Simulation summary

* wurtzite AlN, defect pair of Zn on the Al site and Ge on the Al site, charge +1, spin 1/2, about C1 symmetry, nucleus: N with 3 Al at 1.85 to 1.89 Å and 1 Zn at 1.95 Å, 3.29 Å from the atom with the most spin: r2SCAN on HSE06 geometries C_Q(¹⁴N) 1.14 MHz, Voronoi spin population of the atom 0.075 electrons